{"compound": "HoPt2Si (101) surface", "space_group": "Pnma", "system": "Ho-terminated, with Ho and Pt2Si beneath", "method": "r²SCAN", "Ho surface-atom displacement along the outward normal, referenced to the slab center [Å]": -0.15}
{"compound": "AlN", "system": "Sc_Al-V_N", "method": "PBE0", "complex binding energy (Sc_Al^{×} + V_N^{•••} → (Sc_Al-V_N)^{•••}, isolated defects minus complex) [eV]": 0.24, "complex binding energy (Sc_Al^{×} + V_N^{••} → (Sc_Al-V_N)^{••}, isolated defects minus complex) [eV]": 0.50, "complex binding energy (Sc_Al^{×} + V_N^{•} → (Sc_Al-V_N)^{•}, isolated defects minus complex) [eV]": 0.42, "complex binding energy (Sc_Al^{×} + V_N^{×} → (Sc_Al-V_N)^{×}, isolated defects minus complex) [eV]": 1.04, "complex binding energy (Sc_Al^{×} + V_N′ → (Sc_Al-V_N)′, isolated defects minus complex) [eV]": 1.59, "complex binding energy (Sc_Al^{×} + V_N′′ → (Sc_Al-V_N)′′, isolated defects minus complex) [eV]": 1.85}